Computed values

| Compound | Symmetry | Case | Theory | Remark | Result |
|---|---|---|---|---|---|
| diamond cubic Si | Fd-3m | Au on Si's site next to interstitial vanadium (V, which isn't a vacancy), charge -1, spin 3/2, about C3v symmetry, nucleus: V with 9 Si at 2.49 to 2.72 Å and 1 Au at 2.61 Å, part of the defect and with the most spin | HSE | sensitive to the k-mesh | N↑ − N↓ in the atom's Voronoi cell 2.476 electrons; net s-electron spin within the atom's projector augmented-wave sphere 0.028 electrons; site-projected net spin of p character (PAW sphere) 0.028 electrons; d-orbital spin population in the atom's PAW sphere 2.223 electrons |
| monoclinic ZrO₂ | - | substitutional tantalum impurity at the zirconium site, charge 0, spin 1/2, about C1 symmetry, nucleus: Zr with 7 O at 2.05 to 2.28 Å, 3.44 Å from the atom with the most spin | HSE | - | N↑ − N↓ in the atom's Voronoi cell 0.012 electrons; net s-electron spin within the atom's projector augmented-wave sphere 0.003 electrons; d-orbital spin population in the atom's PAW sphere 0.009 electrons |
| 4H-SiC | P6₃mc | complex formed by a carbon-on-silicon antisite and a substitutional scandium impurity at the silicon site, 4H polytype, charge 0, spin 1/2, on the hexagonal site of Si and the quasi-cubic site of Si, about Cs symmetry, nucleus: Si with 4 C at 1.84 to 1.88 Å, 1.86 Å from the atom with the most spin, mean of 2 alike | r2SCAN on HSE06 geometries | - | N↑ − N↓ in the atom's Voronoi cell 0.006 electrons |
| monoclinic HfO2 | P21/c | Ca on Hf's site next to F on O's site, charge 0, spin 1/2, on the O site with 3 Hf at a mean 2.08 Å, about C1 symmetry, nucleus: Hf with 7 O at 2.02 to 2.34 Å, 2.04 Å from the atom with the most spin | DD-PBE0 on HSE06 geometries | this charge is never the stable one | N↑ − N↓ in the atom's Voronoi cell -0.015 electrons |
| ordered Hf₀.₅Zr₀.₅O₂ | Pc | complex formed by a substitutional carbon impurity at the oxygen site and a substitutional strontium impurity at the hafnium site, polar orthorhombic phase, Hf and Zr in alternate (001) planes, charge -1, spin 1/2, on the O site with 2 Hf and 1 Zr at a mean 2.11 Å, about C1 symmetry, nucleus: Hf with 7 O at 1.99 to 2.60 Å and 1 C at 2.17 Å, 2.17 Å from the atom with the most spin | HSE | - | N↑ − N↓ in the atom's Voronoi cell 0.017 electrons; site-projected net spin of p character (PAW sphere) 0.001 electrons; d-orbital spin population in the atom's PAW sphere 0.012 electrons |
| cubic Y₂O₃ | Ia3̄ | complex formed by a substitutional hafnium impurity at the yttrium site and an yttrium vacancy, charge -1, spin 1/2, on the Y site with 6 O at a mean 2.28 Å and the Y site with 6 O at a mean 2.28 Å, about C1 symmetry, nucleus: Y with 6 O at 2.21 to 2.37 Å, 2.28 Å from the atom with the most spin | PBEsol on HSE06 geometries | this charge is never the stable one | N↑ − N↓ in the atom's Voronoi cell -0.010 electrons |
| 2H-AlN | - | substitutional tungsten impurity at the aluminum site, charge -1, spin 2, about Cs symmetry, nucleus: N with 3 Al at 1.83 to 1.86 Å and 1 W at 2.16 Å, 2.16 Å from the atom with the most spin, mean of 2 alike | r2SCAN on HSE06 geometries | sensitive to the k-mesh | N↑ − N↓ in the atom's Voronoi cell 0.165 electrons |
| HfSiO₄ | I4₁/amd | complex formed by a substitutional lanthanum impurity at the hafnium site and interstitial hydrogen, charge +1, spin 1/2, about C1 symmetry, nucleus: Hf with 8 O at 2.03 to 2.30 Å, 2.08 Å from the atom with the most spin | r2SCAN on HSE06 geometries | the defect's images may have set the spin's place | N↑ − N↓ in the atom's Voronoi cell -0.011 electrons |
| α-quartz SiO₂ | P3₂21 | complex formed by a substitutional sulfur impurity at the oxygen site and a silicon vacancy, charge +1, spin 1/2, about C1 symmetry, nucleus: Si with 4 O at 1.59 to 1.64 Å, 2.99 Å from the atom with the most spin | DD-PBE0 on HSE06 geometries | this charge is never the stable one | N↑ − N↓ in the atom's Voronoi cell 0.004 electrons |
| alpha-Al2O3 | R-3c | Mg on Al's site next to Mg on Al's site, charge -1, spin 1/2, about C1 symmetry, nucleus: O with 4 Al at 1.87 to 2.02 Å, 2.51 Å from the atom with the most spin | r2SCAN on HSE06 geometries | - | N↑ − N↓ in the atom's Voronoi cell 0.135 electrons |
| hexagonal La₂O₃ | - | complex formed by a substitutional aluminum impurity at the lanthanum site and a substitutional yttrium impurity at the lanthanum site, charge -1, spin 1/2, about Cs symmetry, nucleus: La with 7 O at 2.34 to 2.74 Å, 6.64 Å from the atom with the most spin, mean of 2 alike | r2SCAN on HSE06 geometries | - | N↑ − N↓ in the atom's Voronoi cell 0.005 electrons |
| diamond-cubic Ge | Fd-3m | Bi on Ge's site next to S on Ge's site, at the measured lattice, charge 0, spin 1/2, about Cs symmetry, nucleus: Ge with 3 Ge at 2.44 to 2.47 Å and 1 S at 2.67 Å, with the most spin | HSE | this charge is never the stable one; sensitive to the k-mesh | N↑ − N↓ in the atom's Voronoi cell 0.356 electrons; net s-electron spin within the atom's projector augmented-wave sphere 0.062 electrons; site-projected net spin of p character (PAW sphere) 0.147 electrons; d-orbital spin population in the atom's PAW sphere 0.001 electrons |